Simulation summary

Formula & Space group & Method & Density of states within about 0.4 eV of the Fermi energy [states/eV per atom] \\
\hline
In1 Pt3 & C2/m & SCAN+rVV10 & 0.633 \\